Computed values

InGa5N6 (Cm, monoclinic), neutral vacant N site (site 1 of 6), 36-atom supercell, referenced to the pure elements / PET-OMat-S (machine-learned potential) / formation energy: 1.4 eV
MnS (R-3m), neutral S vacancy, 28-atom cell, S-rich / r2SCAN+rVV10 (remark: doubtful: it includes the strain energy of another functional's geometry) / formation energy: 4.2 eV
Li3In (I4/mmm), (100) surface, 6.3 Å film / DFT (PBE) / surface energy per unit area: 0.6 J/m²
MnP-type iridium monosilicide, (0 0 1) slab, t_film = 9.4 Å / DFT (PBEsol) / surface energy per unit area: 2.5 J/m²
2H-LaBr2 (P63/mmc), sheet, 2 layers / PBE+D3(BJ) / D(E) averaged from about 0.2 eV below to about 0.2 eV above EF: 1.476 states/eV per atom
InGaSe2 (P-3m1), sheet, 4 layers / PBE0@PBE / calculated band-gap energy: 1.9 eV
GeSi4C4Sn (Cm), P substituting for Si (site 1 of 4), 1 in 12 / optB86b-vdW (remark: doubtful: it includes the strain energy of another functional's geometry) / energy of substitution: 1.5 eV
BiSb3Se2Te4 (R3m, rhombohedral) / MACE-MPA-0+D3(BJ) (machine-learned potential) / enthalpy of formation: -0.2 eV atom⁻¹
half-Heusler YNiBi, neutral interstitial Bi, 24-atom supercell, referenced to the pure elements / DFT (PBE) (remark: doubtful: it includes the strain energy of another functional's geometry) / formation energy: 5.4 eV
Zr3GeO8 (I-42m, tetragonal), neutral vacant Zr site (8-fold site), 24-atom supercell, referenced to the pure elements / DFT (PBE) / formation energy: 16.6 eV
CsCl (cesium chloride), (001) surface slab, ~11 Å thick, outermost Cs replaced by Tl / DFT (PBE) / VBM depth below vacuum: 6.2 eV
Sn4SiGe3O16 (Pmm2, orthorhombic) / HSE06@PBE / calculated band-gap energy: 2.8 eV
zinc metasilicate ilmenite, neutral Zn on the Si site, 40-site supercell / r2SCAN meta-GGA / net spin magnetisation per cell: 2 Bohr magnetons / largest atomic spin magnetic moment: 0.254 Bohr magnetons
Pt4GeSi (C2/m, monoclinic), (0 1 0) slab, t_film = 6.0 Å / r2SCAN meta-GGA / work function φ: 5.0 eV
Si2GeO6 (C2, monoclinic) / rigid-ion Morse (force field) / volume per atom: 14 Å3/atom
HfMoSi2C4 (P3m1, trigonal), neutral vacant Si site (site 1 of 2), 32-site supercell / r2SCAN meta-GGA / avg. 1NN radial relaxation around the defect (+ outward, − inward): 0.320 Å / maximum change in position of a host atom: 0.399 Å
Pd3P2S8 (palladium thiophosphate) (P-3m1, trigonal), substitutional Si on the P site, 1 out of 4 / PBE+D3(BJ) / energy of substitution: -0.1 eV
PdNi (P-3m1) / DFT (PBEsol) / unit-cell edge length a: 2.646 Å / length of lattice vector c: 8.401 Å / ρ: 10.77 g/cm3 / ⟨dNN⟩: 2.499 Å / minimum interatomic distance: 2.402 Å
ThAg2 (P6/mmm, hexagonal), (11-20) slab, t_film = 12.0 Å / DFT (PBEsol) / work function φ: 3.8 eV
InAl2As2Sb (Imm2, orthorhombic), (1 0 0) slab, t_film = 6.3 Å / DFT-LDA / VBM depth below vacuum: 5.1 eV
W2SSe3 (Pmn21, orthorhombic), neutral vacant Se site (site 3 of 3), 24-atom supercell, referenced to the pure elements / optB88-vdW (remark: doubtful: it includes the strain energy of another functional's geometry) / formation energy: 2.5 eV
TiNbO4 (I-4m2, tetragonal) / DFT-LDA / D(E) averaged from about 0.2 eV below to about 0.2 eV above EF: 0.647 states/eV per atom / electron spin polarization in an energy window around EF: 32.98 % / largest atomic spin magnetic moment: 0.268 Bohr magnetons
Sn3Ge2Si (P3m1, trigonal), neutral vacant Ge site (next to 1 Ge and 3 Sn), 24-site supercell / DFT (PBE) / D(E) averaged from about 0.4 eV below to about 0.4 eV above EF: 0.292 states/eV per atom
Cd4ZnHgTe6 (Pm) / PET-OMAD-S (machine-learned potential) / shear sound speed (polycrystalline): 1.526 km/s / Debye temperature ΘD from the average sound velocity: 158.7 K